Simulation summary

crystal; case; theory; remark; substitution energy E_sub [eV]
alpha-BiFeO₃; Ta at the Bi position, substitution level 1/8; mBEEF; doubtful: it includes the strain energy of another functional's geometry; -3.32